First-principles data

compound; space group; case; measured; method; remark; result
TaNbN₂; No. 51; -; -; vdW-DF; -; density of states within about 0.2 eV of the Fermi level 0.181 states/eV per atom
Mg₂SnGeO₆; No. 146; -; -; HSE06@PBE; -; calculated band gap 4.67 eV
TaNb₃S₈; No. 10; -; -; DFT-PBEsol; -; formation energy -0.98 eV/atom
HfZrNb₂O₈; No. 115; ε_biax = +3% in the (001) plane, all other strains zero; -; SevenNet-0 (machine-learned potential); -; "energy relative to the unstrained cell 27.62 meV/atom; mean in-plane stress, positive in tension 12.33 GPa"
Cs₂LaYZn₂Te₆; No. 12; under uniaxial strain of +2% in the [001] direction; -; DFT-PBE; -; volume 39.5 Å³/atom
TaTiRe₂; No. 10; (001) plane strained biaxially by -1.5%; -; DFT (LDA); -; density of states within about 0.2 eV of the Fermi level 0.504 states/eV per atom
In₂B₃Al₃N₈; No. 6; -; -; DFT-PBEsol; -; electron effective mass 0.37 m_e
W₂Mo₂S₇Se; No. 6; -; -; r2SCAN+rVV10; doubtful: it includes the strain energy of another functional's geometry; formation energy -0.98 eV/atom
MnFeF₄; No. 65; -; -; PET-OMat-S (machine-learned potential); -; volume 13.3 Å³/atom
CuIn₂Te₄; No. 82; (100) plane strained biaxially by +1%; -; SCAN; -; density of states within about 0.2 eV of the Fermi level 0.506 states/eV per atom
MoPd₂NiGe₂; No. 115; (100) plane strained biaxially by -2.4%; -; DFT-r2SCAN; -; mean in-plane stress, positive in tension -3.203 GPa
SnSiO₄; No. 5; under an applied pressure of 4 GPa; -; DFT-PBEsol; -; "lattice constant a 4.853 Å; lattice constant b 9.072 Å; lattice constant c 8.237 Å; density 3.866 g/cm³; mean distance to the nearest neighbour 1.699 Å"
Ge₇Si₅; No. 156; (101̄0) plane strained biaxially by +3%; -; LAK; -; calculated smallest direct gap 0.528 eV
Li₂TaNbO₆; No. 146; (0001) plane strained biaxially by +2.25%; -; HSE06@PBE; -; calculated band gap 5.37 eV
Sr2SnPbO6; P4/mmm; at 6 GPa; -; DFT-PBE; -; "lattice constant a 4.134 Å; lattice constant c 8.279 Å; density 7.007 g/cm³; mean distance to the nearest neighbour 2.211 Å; shortest distance from Sr to its first shell of neighbours 2.880 Å; longest distance from Sr to its first shell of neighbours 2.971 Å"
wurtzite AlSb; -; -; AlSb (zincblende, F-43m): band gap 1.58 eV (300 K); GW (G₀W₀@PBE); -; calculated band gap 1.64 eV